DFT (r2SCAN) gives the (102) surface of TaWSi$_4$ in P4/nmm, #129 a work function of 5.04 eV.

r2SCAN+rVV10 predicts that SnGe$_2$Te$_3$ in Cm, #8 has a bulk modulus B of 36 GPa.

DFT (r2SCAN) predicts that K$_2$WMo$_2$ReO$_{12}$ in R$\bar{3}$m, #166 has a magnetic moment per atom of 0.00 μB per atom.

r2SCAN+U gives delafossite CuCoO$_2$ in R$\bar{3}$m, #166 (spin-restricted) a theoretical smallest valence-to-conduction band separation at the same k-point of 2.43 eV.

DFT (r2SCAN) gives MgCN2 in R-3m a theoretical E$_{gap}$ of 4.29 eV.

anisotropic Eliashberg theory in r2SCAN predicts that TbCu2Al in Fm-3m has a T$_c$ (anisotropic Eliashberg, r2SCAN) of 0.9 K.

r2SCAN with the gap of HSE06, with independent particles predicts that zinc-blende InP in F$\bar{4}$3m, #216 has a largest principal refractive index in the long-wavelength limit of 2.98 and a single-oscillator energy E$_0$ of 4.3 eV.

DFT (r2SCAN) gives ordered Ga$_{0.8}$Al$_{0.2}$ in I4/m, #87 an enthalpy of formation of 0.14 eV/atom.